- homogeneous gas-phase silylation step CrO₂Cl₂ + Si₂H₆ → CrO₂(SiH₃)Cl + SiH₃Cl: PBE0-D3(BJ)//ωB97X-D3(BJ) (remark: not checked against measurements) enthalpy of the singlet transition state relative to the separated reactants at 298 K 133.0 kJ mol⁻¹
- monoclinic ZrO2 [P21/c], vacancy of O next to interstitial H, charge -2, spin 1/2, on the O site with 4 Zr at a mean 2.21 Å, about C1 symmetry, nucleus: Zr with 6 O at 2.08 to 2.27 Å, 3.44 Å from the atom with the most spin: HSE06 (remark: hardly checked against measurements for such a metal; much of the isotropic part may be the PAW potential's error; the isotropic part is numerically unsure by about 3 MHz; the orbital term is left out, and may be large; the isotropic part lacks core polarization) ⁹¹Zr principal hyperfine coupling constant of smallest magnitude -15.9 MHz, A(⁹¹Zr) principal value (middle in magnitude) -24.0 MHz, ⁹¹Zr principal hyperfine coupling constant of largest magnitude -39.7 MHz
- the gas-phase dissociative electron attachment e⁻ + Ta(NtBu)H → Ta(NtBu)⁻ + H: B2GP-PLYP-D3(BJ)//ωB97X-D3(BJ) (remark: not checked against measurements; a ground state's spin is unsure; lacks the spin-orbit correction; spin-contaminated) thermochemical threshold at 0 K 2.21 eV
- an isolated pair of neutral Cu and Rh atoms, lowest electronic state found, classical scattering by the repulsive part of the potential, by centre-of-mass energy: scalar-relativistic MP2 (remark: not checked against measurements) transport cross section at 100 eV 3.94 Å², transport cross section at 300 eV 2.52 Å², transport cross section at 1000 eV 1.41 Å²
- Pca2_1 HfO₂ (100) slab in vacuum (2 cation layers), polar c axis, 2 O replaced with F (2 F per O) on each face of a 25 Å² surface cell: HSE06 on r2SCAN+rVV10 geometries (remark: not checked against measurements) specific surface energy (mean of both faces, relative to the crystal and free HF and H2O at 0 K) -1.08 J m⁻², relative energy ΔE with the bulk m-phase (P21/c) and isolated HF and H₂O at 0 K as reference states -777.7 meV per cation, parent bulk phase energy with the monoclinic (P21/c) bulk set to zero 72.4 meV per cation, absolute difference in E_vac between the top and bottom surfaces 0.01 eV
- zero-bias MIM junction of FE ZrO₂(001) (Pca2_1) with W(110) on both sides, 6 cation layers thick, bcc W strained to match the film, single domain with abrupt interfaces, polarization relative to cubic fluorite: PBEsol on r2SCAN+rVV10 geometries (remark: not checked against measurements; the film is so thin that its interfaces distort its middle) internal electric field along the film normal (positive along the polarization) 1.1 MV/cm
- interstitial H in amorphous In-Ga oxide (In:Ga = 1:1), mean over samples: HSE06 + transition-state theory with r2SCAN prefactors (remark: a learned potential made the glass; the activation energy is too high, to judge by measurements) log10 of the defect diffusion coefficient in cm²/s at 100 °C, with the Fermi level at the CBM and trapping at charge -1 -20.2, log10 of the defect diffusion coefficient in cm²/s at 200 °C, with the Fermi level at the CBM and trapping at charge -1 -16.1, log10 of the defect diffusion coefficient in cm²/s at 300 °C, with the Fermi level at the CBM and trapping at charge -1 -13.5, log10 of the defect diffusion coefficient in cm²/s at 400 °C, with the Fermi level at the CBM and trapping at charge -1 -11.6
- substitutional Pt at a site 2.2 Å below the W(110) surface: BEEF-vdW on rescaled rev-vdW-DF2 geometries (remark: the same calculation in rev-vdW-DF2 missed its lab check on pure metals) Pt-for-W substitution energy vs. solid platinum and tungsten 0.90 eV, energy of the impurity at this site relative to the same kind of site 4.4 Å deep (negative means more stable here) -0.04 eV
- Nd-substituted m-phase HfO₂ (P21/c) with a Nd cation fraction of 18.8% and a compensating O-vacancy fraction of 4.69%, 0 GPa, Hf₂₆Nd₆O₆₁ quasirandom supercell, single configuration: HSE06 ⟨ε^S⟩, static relative permittivity 17.9, smallest principal static relative permittivity, strain-clamped 15.9, ε2^S (static, ε1^S ≤ ε2^S ≤ ε3^S, principal values) 18.0, ε_max^S (static, largest principal value) 19.9
- sapphire (Al₂O₃), Ca(Al), ground-state configuration in each charge state: DD-r2SCAN (remark: not checked against measurements) transition level ε(-1/0) measured from the VBM 1.93 eV, pressure coefficient of the energy separation from the VBM up to the (0/-1) level 0 meV/GPa, d(EC − ET)/dp, 0/-1 level 50 meV/GPa
- Ru₂Al₃ [I4/mmm], W(Al), Al (2a) site: RPBE + defect scattering theory (remark: not checked against measurements) orientationally averaged specific residual resistivity (dilute limit) 40.4 μΩ cm per at.%
- RuO2 [P42/mnm], H trapped at a vacancy of Ru, H next to 1 O: r2SCAN (remark: run without spin, though r2SCAN would give the crystal moments) nearest H–O separation 0.97 Å, offset of the hydrogen atom from the closest occupied oxygen site (perfect-crystal position) 0.95 Å, distance from H to the nearest Ru vacancy 1.0 Å